First-principles data

According to r2SCAN, niobium at the tantalum position in TaWSi [Pnma, No. 62] (site fraction 1/8) has a ΔE_sub of -0.17 eV. At the r²SCAN+SOC level, LiRaAgAs₂ [I4̄m2, No. 119] shows a V/N of 23.7 Å³ per atom. According to r2SCAN, a neutral missing cobalt atom in Ba₂CoAgN [P4/mmm, No. 123] (30 atoms/cell) (remark: doubtful) has an avg. 1NN radial relaxation around the defect (+ outward, − inward) of 0.184 Å and a maximum host-atom displacement Δr_max of 0.184 Å. At the r²SCAN+rVV10 level, ordered In₁.₅Al₀.₅O₃ [P6̄m2, No. 187] shows an enthalpy of formation of -2.17 eV/atom. According to PET-OMat-S (machine-learned potential), Ca₃AgAu₂PSb₂ [Amm2, No. 38] (remark: doubtful: the cell and its end members may not have kept one structure) has an energy of mixing ΔE_mix (reference states: Ca₃Ag₃PSb₂ and Ca₃Au₃PSb₂, both in space group P6̄2m) of 0.496 meV/atom. According to HSE06, LaAuZnAs₂(112̄0) surface [P3m1, No. 156] (4.3-Å-thick slab) has an IP of 4.32 eV. According to SevenNet-0 (machine-learned potential), Ni₅Ga₆(001) surface [Immm, No. 71] (5.9-Å-thick slab) has a surface energy σ of 0.91 J m⁻². According to r2SCAN, SrSO₂ [Aea2, No. 41] has a Debye temperature from elastic constants of 290.9 K. According to r2SCAN, Sr₃Cu₂O₅(010) surface [Immm, No. 71] (7.8-Å-thick slab) has a surface energy σ of 1.08 J m⁻². At the SG4 level, a neutral Al vacancy (9-fold site) in CaAu3Al7 [R-3c] (44-atom cell, from the pure elements) (remark: doubtful: it includes the strain energy of another functional's geometry) shows an E_form of 2.28 eV. According to r2SCAN, lead at the antimony position (site 2 of 3) in a sheet of BiSb₃SeTe₅ (site fraction 1/6) has a length of lattice vector a of 4.282 Å, a lattice parameter b of 7.435 Å, a thickness d from the bottommost to the topmost atom of 7.557 Å, an average distance from the dopant site to its 6 nearest neighbors of 3.190 Å and a ΔA_atom/A_atom of 0.328 %. At the HSE06 level, RuGa₂(001) surface [Fddd, No. 70] (13.0-Å-thick slab) (remark: doubtful: it includes the strain energy of another functional's geometry) shows a surface energy σ of 1.94 J m⁻².